DFT results

compound & space group & case & functional & remark & result \\
\hline
tetragonal BaNi$_2$P$_2$ (barium nickel phosphide) & #139 & - & PBEsol & - & DOS within ~0.2 eV of E$_F$ 0.727 states/eV per atom \\
KBa2BiO & P4/mmm & - & HSE06 & - & V/N 31.4 A^3/atom \\
tetragonal ScIr$_2$Ga$_2$ intermetallic & #139 & using the LaIr$_2$Ga$_2$ cell parameters & r²SCAN & without LO-TO splitting & ω$_{max}$(Γ) 231 cm-1 \\
monoclinic FeNi$_2$S$_4$ (iron nickel sulfide) & #12 & using the FeNi$_2$Se$_4$ cell parameters & PBEsol & doubtful: it relaxed to a cell whose proportions differ from the given one's by over 8% & DOS within ~0.2 eV of E$_F$ 0.835 states/eV per atom; DOS spin polarization near E$_F$ -26.13 %; max. atomic spin moment m$_s$ 2.267 Bohr magnetons \\
orthorhombic ordered YP$_{0.75}$Sb$_{0.25}$ & #65 & using the Y$_4$As$_3$Sb cell parameters & r²SCAN & - & DOS within ~0.2 eV of E$_F$ 0.079 states/eV per atom \\
monoclinic HgI$_3$ (mercury iodide) & #5 & - & HSE06 & doubtful: it relaxed to a cell whose proportions differ from the given one's by over 8% & theoretical band gap 2.74 eV \\
BaSrAl4S4Se4 & C222 & at 6 GPa & r²SCAN & - & maximum distance from Ba to its first-shell neighbors 3.173 Å; volumetric change -12.17 % \\
rhombohedral ordered Mg$_{0.5}$Cd$_{0.5}$O & #166 & ε$_{biax}$ = +1% in the (0001) plane & rev-vdW-DF2 & - & V/N 11.5 A^3/atom \\
CsRbAuAs & Ama2 & - & HSE06 & - & theoretical band gap 1.69 eV \\
rhombohedral BAl$_6$P$_6$As & #160 & - & PET-MAD-S 1.6 (machine-learned potential) & - & bulk modulus 84 GPa \\
trigonal TaTi$_5$C$_6$ (tantalum titanium carbide) & #164 & - & PBEsol & - & DOS within ~0.4 eV of E$_F$ 0.216 states/eV per atom \\
trigonal TlGeGaF$_6$ & #143 & - & HSE06+BSE & - & lowest direct exciton binding energy 1.163 eV; energy of the lowest optically active exciton 4.579 eV; refractive index n at 589 nm with electron-hole interaction 1.825 \\